Computed values

(010)-oriented monoclinic ordered Sb₂Se₁.₅Te₁.₅ surface (space group C2/m), 4.2 Å film | GGA-PBE | average distance from each atom to its closest neighbor 2.666 angstrom | film thickness t from the outermost nuclear positions 4.064 angstrom | shortest interatomic contact 2.569 angstrom
ZrO2 (space group Pca21), (100) surface, 8.0 Å film | HSE06@PBE | E_vac − E_CBM 2.79 eV; vs measured: ZrO2 (phase not stated): electron affinity 2.07 eV
Li4NH (space group C2/c), C substituting for N, 1 in 4 | SevenNet-0 (machine-learned potential) | substitutional energy 3.30 eV
HfSiC2 (space group R3m), neutral C vacancy (next to 3 Hf and 1 Si), 28-atom cell | PBE0@PBE (remark: doubtful) | computed widest band gap in the vicinity of the Fermi level 1.264 eV
γ-stannous fluoride, In on the Sn site (In_Sn), 12.5% In | PBE0@PBE (remark: doubtful) | computed widest band gap in the vicinity of the Fermi level 2.033 eV
trigonal C3 Ge1 Si4 (space group P3m1) | GFN1-xTB (tight binding) (remark: doubtful: the cell and its end members may not have kept one structure) | mixing energy relative to SiC and SiGe in the P63mc structure 183.7 meV atom⁻¹
trigonal As3 O12 Pb2 Sb1 (space group P312) | r²SCAN (remark: doubtful: it includes the strain energy of another functional's geometry) | mixing energy relative to PbAs₂O₆ and PbSb₂O₆ in the P-31m structure 19.84 meV atom⁻¹
(100)-oriented orthorhombic Al1 As3 Ga1 In1 surface (space group Imm2), 10.3 Å film | LDA (remark: doubtful: it includes the strain energy of another functional's geometry) | E_surf 0.81 J/m²
triclinic Al1 As5 In5 P1 (space group P1), neutral P on the In site (P_In) (site 3 of 5), 24-atom cell, from the pure elements | WC (remark: doubtful: it includes the strain energy of another functional's geometry) | E_f 1.95 eV
(100)-oriented polar orthorhombic hafnium oxide surface (space group Pca2₁), 10.4 Å film | AM05 (remark: doubtful: it includes the strain energy of another functional's geometry) | E_surf 1.50 J/m²
zinc-blende Si₀.₅Ge₀.₅ | r²SCAN | bulk modulus 84 GPa
cubic ordered Cd₀.₇₅Zn₀.₂₅Se (space group P-43m), Ga on the Zn site (Ga_Zn), 1 in 4 | mBJ | computed widest band gap in the vicinity of the Fermi level 1.809 eV | computed energy gap between occupied and unoccupied states 0.000 eV
hexagonal B1 C1 Mg1 (space group P-6m2) | GGA-PBEsol | lattice parameter a 2.846 angstrom | c-axis lattice parameter 3.703 angstrom
(010)-oriented orthorhombic Br3 Cu1 Rb1 surface (space group Pbcn), 18.3 Å film | GGA-PBEsol (remark: not the ground state) | spin polarisation near the Fermi level -1.23 % | largest on-site spin moment 0.397 μB
triclinic Pd1 Pt1 S2 Se2 (space group P-1) | TPSS (remark: doubtful: so small a gap may close between the k-points) | computed band gap Eg 0.03 eV
orthorhombic Ge2 Si2 Ti1 V1 (space group F222) | r²SCAN | DOS near EF (about ±0.2 eV) 0.338 states/eV per atom